We ran HSE06 on r2SCAN geometries on an O atom (bonded to 1 In and 2 Ga; 2.73 Å from the defect) at an O vacancy (charge +2; the missing O was bonded to 2 In and 2 Ga; nearest metals Ga at 2.3 Å, Ga at 2.3 Å, In at 2.4 Å, In at 2.4 Å and In at 3.6 Å) in non-crystalline In-Ga oxide of metal composition In:Ga = 2:1 (remark: such values missed their lab check; a learned potential made the glass) and found that its quadrupole coupling C_Q of ¹⁷O is 4.67 MHz.
When an O atom (bonded to 3 In and 1 Zn at 1.94 to 2.50 Å) in non-crystalline In-Zn oxide of metal composition In:Zn = 2:1 (defect-free, quenched sample 7) is calculated with r2SCAN with semicore states (remark: such values missed their lab check; a learned potential made the glass), the quadrupole coupling C_Q of ¹⁷O is -2.36 MHz.
We ran r2SCAN on an O atom (bonded to 2 In and 2 Zn; 3.29 Å from the defect) at an O vacancy (charge +2; the missing O was bonded to 2 In and 2 Zn; nearest metals In at 2.4 Å, In at 2.4 Å, Zn at 2.6 Å, Zn at 3.4 Å and Zn at 3.5 Å) in amorphous mixed oxide of indium, gallium and zinc in the atomic proportions 2:1:3 (remark: such values missed their lab check; a learned potential made the glass) and found that its quadrupole coupling C_Q of ¹⁷O is 3.85 MHz and its field-gradient asymmetry η is 0.75.
We ran LAK on r2SCAN geometries on an O atom (bonded to 1 In and 2 Zn; 2.84 Å from the defect) at interstitial H (charge -1; as H on metal; nearest metals Zn at 1.6 Å, In at 2.0 Å, Zn at 2.4 Å, Zn at 2.7 Å and Zn at 3.1 Å) in non-crystalline In-Zn oxide of metal composition In:Zn = 1:1 (remark: such values missed their lab check; a learned potential made the glass; usually not the lowest form at this charge; includes a lasting rearrangement of the glass) and found that its quadrupole coupling C_Q of ¹⁷O is 3.37 MHz.
We ran LAK on r2SCAN geometries on an O atom (neighbours Ga at 1.80 Å (which has 4 O), Ga at 1.83 Å (4 O); 2.9 Å from the defect) at an O vacancy holding two H (charge 0; as two H on metals; the missing O was bonded to 3 Ga; nearest metals Ga at 1.7 Å, Ga at 2.1 Å, Ga at 2.9 Å, Ga at 3.2 Å and Ga at 3.5 Å) in amorphous Ga2O3 (remark: such values missed their lab check; a learned potential made the glass) and found that its quadrupole coupling C_Q of ¹⁷O is 5.16 MHz and its field-gradient asymmetry η is 0.79.
We ran HSE06 on r2SCAN geometries on an O atom (bonded to 3 In and 1 Zn; 2.66 Å from the defect) at an O vacancy (charge +2; the missing O was bonded to 4 In; nearest metals In at 2.2 Å, In at 2.5 Å, In at 2.6 Å, In at 2.7 Å and In at 3.1 Å) in amorphous mixed oxide of indium, gallium and zinc in the atomic proportions 3:1:1 (remark: such values missed their lab check; a learned potential made the glass; the sign means little, as η is near 1) and found that its quadrupole coupling C_Q of ¹⁷O is -3.53 MHz.
We ran HSE06 on r2SCAN geometries on an O atom (bonded to 1 In and 2 Ga; to 2 In and 2 Ga without the defect; 2.56 Å from the defect) at interstitial H (charge -1; as a hydroxyl; nearest metals Zn at 2.4 Å, In at 2.5 Å, In at 2.5 Å, Ga at 2.7 Å and Ga at 2.7 Å) in amorphous In-Ga-Zn oxide (In:Ga:Zn = 2:3:1) (remark: such values missed their lab check; a learned potential made the glass; metals trap two of the electrons, and in HSE06 such forms are almost never as stable as charge +1) and found that its quadrupole coupling C_Q of ¹⁷O is 3.61 MHz.
When an O atom (bonded to 3 Ga at 1.86 to 1.95 Å) in amorphous mixed oxide of indium, gallium and zinc in the atomic proportions 1:4:1 (defect-free, quenched sample 8) is calculated with r2SCAN with semicore states (remark: such values missed their lab check; a learned potential made the glass), the quadrupole coupling C_Q of ¹⁷O is 6.09 MHz.
When an O atom (bonded to 1 Ga and 3 Zn; 2.74 Å from the defect) at an O vacancy holding one H (charge -1; as H on metal; the missing O was bonded to 1 Ga and 3 Zn; nearest metals Ga at 1.8 Å, Zn at 2.1 Å, Zn at 2.2 Å, Zn at 2.8 Å and Zn at 3.2 Å) in non-crystalline Ga-Zn oxide of metal composition Ga:Zn = 1:2 is calculated with HSE06 on r2SCAN geometries (remark: such values missed their lab check; a learned potential made the glass; metals trap two of the electrons, and in HSE06 such forms are almost never as stable as charge +1), the quadrupole coupling C_Q of ¹⁷O is 2.92 MHz.
When an O atom (bonded to 3 In; 2.88 Å from the defect) at interstitial H (charge -1; as H on metal; nearest metals In at 1.8 Å, In at 3.1 Å, In at 3.4 Å, In at 3.5 Å and In at 3.5 Å) in amorphous In-Ga-Zn oxide (In:Ga:Zn = 4:1:1) is calculated with r2SCAN (remark: such values missed their lab check; a learned potential made the glass; usually not the lowest form at this charge), the quadrupole coupling C_Q of ¹⁷O is 5.13 MHz and the field-gradient asymmetry η is 0.51.
We ran HSE06 on r2SCAN geometries on an O atom (bonded to 2 In and 2 Zn; 2.94 Å from the defect) at interstitial H (charge -1; as a hydroxyl; nearest metals Zn at 2.5 Å, Zn at 2.5 Å, In at 2.7 Å, In at 2.9 Å and Zn at 3.0 Å) in non-crystalline In-Zn oxide of metal composition In:Zn = 1:2 (remark: such values missed their lab check; a learned potential made the glass; it may ionize in a larger cell; metals trap two of the electrons, and in HSE06 such forms are almost never as stable as charge +1; includes a lasting rearrangement of the glass) and found that its quadrupole coupling C_Q of ¹⁷O is -3.54 MHz.
We ran HSE06 on r2SCAN geometries on an O atom (bonded to 3 In and 1 Ga; 3.06 Å from the defect) at an O vacancy (charge 0; the missing O was bonded to 2 In and 1 Ga; nearest metals In at 1.7 Å, In at 1.9 Å, Ga at 2.6 Å, Ga at 3.1 Å and Ga at 3.4 Å) in amorphous mixed oxide of indium, gallium and zinc in the atomic proportions 3:2:1 (remark: such values missed their lab check; a learned potential made the glass) and found that its quadrupole coupling C_Q of ¹⁷O is 4.05 MHz.
When an O atom (bonded to 2 Ga and 1 Zn; 3.69 Å from the defect) at interstitial H (charge -1; as H on metal; nearest metals Zn at 1.6 Å, Zn at 1.8 Å, Ga at 2.8 Å, Zn at 2.9 Å and Zn at 2.9 Å) in amorphous Ga-Zn oxide (Ga:Zn = 1:1) is calculated with r2SCAN (remark: such values missed their lab check; a learned potential made the glass; usually not the lowest form at this charge), the quadrupole coupling C_Q of ¹⁷O is 4.01 MHz and the field-gradient asymmetry η is 0.60.
We ran HSE06 on r2SCAN geometries on an O atom (bonded to 3 Ga; 3.21 Å from the defect) at interstitial H (charge -1; as a hydroxyl; nearest metals Ga at 2.3 Å, Ga at 2.3 Å, Zn at 3.0 Å, Ga at 3.0 Å and Ga at 3.1 Å) in non-crystalline Ga-Zn oxide of metal composition Ga:Zn = 5:1 (remark: such values missed their lab check; a learned potential made the glass; the structure isn't a minimum in HSE06; metals trap two of the electrons) and found that its quadrupole coupling C_Q of ¹⁷O is 5.94 MHz.
When an O atom (bonded to 4 In; 3.34 Å from the defect) at an O vacancy (charge 0; the missing O was bonded to 4 In; nearest metals In at 1.5 Å, In at 2.2 Å, In at 2.2 Å, In at 2.5 Å and In at 3.7 Å) in non-crystalline In-Ga oxide of metal composition In:Ga = 3:1 is calculated with r2SCAN (remark: such values missed their lab check; a learned potential made the glass), the quadrupole coupling C_Q of ¹⁷O is -2.56 MHz and the field-gradient asymmetry η is 0.25.
When an O atom (bonded to 2 Ga and 1 Zn; 3.41 Å from the defect) at interstitial H (charge -1; as H on metal; nearest metals Zn at 1.7 Å, Zn at 1.7 Å, Ga at 2.5 Å, Ga at 3.1 Å and Ga at 3.3 Å) in non-crystalline Ga-Zn oxide of metal composition Ga:Zn = 2:1 is calculated with LAK on r2SCAN geometries (remark: such values missed their lab check; a learned potential made the glass; usually not the lowest form at this charge; includes a lasting rearrangement of the glass), the quadrupole coupling C_Q of ¹⁷O is 5.01 MHz.
When an O atom (bonded to 1 In and 2 Ga; to 2 In and 1 Ga without the defect; 1.58 Å from the defect) at an O vacancy (charge +2; the missing O was bonded to 2 Ga; nearest metals Ga at 1.9 Å, Ga at 2.7 Å, Ga at 2.8 Å, In at 2.8 Å and Ga at 3.1 Å) in non-crystalline In-Ga oxide of metal composition In:Ga = 1:2 is calculated with r2SCAN (remark: such values missed their lab check; a learned potential made the glass), the quadrupole coupling C_Q of ¹⁷O is 4.85 MHz and the field-gradient asymmetry η is 0.70.
We ran r2SCAN with semicore states on an O atom (bonded to 2 In, 1 Ga and 1 Zn at 1.90 to 2.15 Å) in amorphous InGaZnO4 quenched at 3 K/ps (defect-free, quenched sample 6) (remark: such values missed their lab check; a learned potential made the glass) and found that its quadrupole coupling C_Q of ¹⁷O is -2.05 MHz.
We ran r2SCAN on an O atom (bonded to 3 In and 1 Zn; 3.76 Å from the defect) at interstitial H (charge -1; as H on metal; nearest metals Zn at 1.9 Å, Ga at 2.0 Å, In at 2.1 Å, In at 3.1 Å and In at 3.1 Å) in amorphous mixed oxide of indium, gallium and zinc in the atomic proportions 10:1:1 (remark: such values missed their lab check; a learned potential made the glass; usually not the lowest form at this charge) and found that its quadrupole coupling C_Q of ¹⁷O is -1.85 MHz and its field-gradient asymmetry η is 0.85.
When an O atom (bonded to 3 Ga at 1.82 to 1.96 Å) in non-crystalline In-Ga oxide of metal composition In:Ga = 1:5 (defect-free, quenched sample 3) is calculated with LAK on r2SCAN geometries (remark: such values missed their lab check; a learned potential made the glass), the quadrupole coupling C_Q of ¹⁷O is 4.59 MHz.
We ran r2SCAN on an O atom (bonded to 2 In and 1 Ga; 2.90 Å from the defect) at an O vacancy holding one H (charge -1; as H on metal; the missing O was bonded to 3 In and 1 Ga; nearest metals Ga at 1.7 Å, In at 2.0 Å, In at 2.4 Å, In at 2.7 Å and In at 2.9 Å) in non-crystalline In-Ga oxide of metal composition In:Ga = 1:1 (remark: such values missed their lab check; a learned potential made the glass; the structure isn't a minimum in HSE06; it may ionize in a larger cell; metals trap two of the electrons, and in HSE06 such forms are almost never as stable as charge +1) and found that its quadrupole coupling C_Q of ¹⁷O is 4.95 MHz and its field-gradient asymmetry η is 0.14.
When an O atom (bonded to 2 Ga and 1 Zn; 2.82 Å from the defect) at an O vacancy holding one H (charge +1; as H on metal; the missing O was bonded to 1 In, 1 Ga and 1 Zn; nearest metals Ga at 1.8 Å, Zn at 2.3 Å, In at 2.6 Å, Ga at 3.2 Å and Zn at 3.3 Å) in amorphous mixed oxide of indium, gallium and zinc in the atomic proportions 1:2:1 is calculated with HSE06 on r2SCAN geometries (remark: such values missed their lab check; a learned potential made the glass; the sign means little, as η is near 1), the quadrupole coupling C_Q of ¹⁷O is -4.17 MHz.
When an O atom (bonded to 2 In and 2 Zn; 3.11 Å from the defect) at an O vacancy holding one H (charge -1; as H on metal; the missing O was bonded to 2 In and 2 Zn; nearest metals Zn at 1.9 Å, In at 2.1 Å, Zn at 2.7 Å, In at 3.0 Å and Ga at 3.2 Å) in amorphous In-Ga-Zn oxide (In:Ga:Zn = 1:1:2) is calculated with LAK on r2SCAN geometries (remark: such values missed their lab check; a learned potential made the glass; metals trap two of the electrons, and in HSE06 such forms are almost never as stable as charge +1), the quadrupole coupling C_Q of ¹⁷O is 1.49 MHz.
We ran HSE06 on r2SCAN geometries on an O atom (bonded to 1 In and 3 Zn; 2.77 Å from the defect) at an O vacancy with one H 3.9 Å away (charge -1; as H on metal; the missing O was bonded to 1 In and 3 Zn; the metals nearest to the vacant site are Zn at 1.5 Å, Zn at 1.7 Å, Zn at 1.8 Å, Zn at 2.6 Å and Zn at 2.9 Å) in non-crystalline In-Zn oxide of metal composition In:Zn = 1:3 (remark: such values missed their lab check; a learned potential made the glass; metals trap two of the electrons, and in HSE06 such forms are almost never as stable as charge +1) and found that its quadrupole coupling C_Q of ¹⁷O is 3.19 MHz.